monoclinic Al1 As2 In4 Sb3 in Cm was studied in GAM, where its enthalpy of formation equals 0.02 eV atom⁻¹.
rhombohedral Al1 Ir1 Ni1 Ta1 in R3m was studied in MACE-MPA-0 (machine-learned potential) (remark: doubtful), where its enthalpy of formation equals -0.58 eV atom⁻¹.
Within r2SCAN+rVV10, Mo2GeSi3 in C2 (remark: doubtful: it includes the strain energy of another functional's geometry) is found to have an enthalpy of formation of -0.28 eV atom⁻¹.
Within r2SCAN+D3(BJ), orthorhombic Hg1 S3 Sb1 in Cmc21 is found to have an enthalpy of formation of -0.21 eV atom⁻¹.